Calculated properties

| Compound | Space group | Method | Mass density [g cm⁻³] | E_compound − E_competing phases [meV atom⁻¹] | Energy of cohesion [eV atom⁻¹] | N(E_F) [per eV per atom] |
|---|---|---|---|---|---|---|
| Fe3Sb2 | P-6m2 | r2SCAN meta-GGA | 8.07 | 185 | 3.63 | 0.53 |